Computed values

At the r²SCAN+U level, NiGe(BO3)2 (R-3) shows a pressure increase per kelvin at constant volume and 300 K from r2SCAN+U of 3.31 MPa/K.